formula; symmetry; functional; number of electrons in occupied 3d states per Fe atom; E_F-referenced center of mass of the occupied Fe 3d partial DOS [eV]; number of electrons in occupied 3d states per Co atom; E_F-referenced center of mass of the occupied Co 3d partial DOS [eV]; number of electrons in occupied 4s states per Ge atom; E_F-referenced center of mass of the occupied Ge 4s partial DOS [eV]
FeCo6Ge3; #11; r2SCAN meta-GGA; 6.6; -3.68; 7.9; -2.64; 1.4; -9.99